Simulation summary

crystal & symmetry & functional & atomic volume [Å3/atom] \\
\hline
ordered In$_{0.625}$Al$_{0.375}$P$_{0.5}$As$_{0.5}$ & Cm, monoclinic & SevenNet-l3i5+D3(BJ) (machine-learned potential) & 24.8 \\
AgCu2Al3 & Fmm2 & PET-OMat-S (machine-learned potential) & 15.2 \\